Computed values

* hydroxylated m-HfO2(-111) slab with 2.3 singly coordinated and 2.3 bridge-bonded OH groups per nm² of surface, surface Hf atom (bonded to 6 O, and to F of the adsorbate; 1.8 Å below the adsorbate-free surface's top heavy atom) beside intact adsorbed XeF2, adsorbed at an areal density of 0.76/nm²: PBEsol ΔSCF on r2SCAN+rVV10 geometries (remark: its lab check passed, but had no case like this; at best metastable, as a reacted form is lower; less sure for a transition metal in a compound) Hf 4f7/2 chemical shift referenced to the substrate's own Hf 4f7/2 line 0.22 eV